Calculated properties

## surface reaction cyclo[CH2CHCHCHCHCH](ads) → C6H6(ads) + H(ads) on Mo(111)
optB88-vdW//rev-vdW-DF2 results
remark: the same calculation in rev-vdW-DF2 missed its lab check
activation barrier from the adsorbed reactant: 0.31 eV

## Ru(CO)4* dissociation into Ru(CO)3* and CO* on H-precovered Ru(0001) (3.9 H/nm²), cell cross-section 1.02 nm^2
rev-vdW-DF2 results
remark: this method missed its lab check on clean surfaces' barriers; a ligand is bound by another atom than usual; an adsorbed state may be short-lived; the search may have missed a lower arrangement of the layer; an earlier saddle may be higher
activation barrier from the adsorbed reactant: 0.31 eV